DFT results

Crystal; Symmetry; System; Method; Remark; Result
α-YAl3; -; -2.4% (0001) biaxial strain; DFT (r2SCAN); -; volume 18.8 Å³/atom
Zr3GeO8; Pmm2; -; DFT (r2SCAN); doubtful: it includes the strain energy of another functional's geometry; formation energy -3.17 eV/atom